Simulation summary

With r2SCAN+rVV10, we obtain for TlLiTe2 (I-42d, tetragonal) an ab-plane effective electron mass of 0.21 m_e and an electron effective mass along the c axis of 0.30 m_e.

Calculations on Cs2Cu3SnF12 (P21/c) with DFT (r2SCAN) yield an E_f of -2.43 eV atom⁻¹.

With r2SCAN+rVV10 shifted to the HSE06 gap, we obtain for SnFrBr3 (Pm-3m, cubic) an α at 589 nm (direct transitions only) of 13 per μm and a maximum theoretical PV efficiency for a 0.5-micrometer-thick absorber (direct absorption only) of 22.9 %.

With r2SCAN+rVV10, we obtain for Cs2CeI6 (Fm-3m) a VB1–VB2 splitting of 0.00 eV.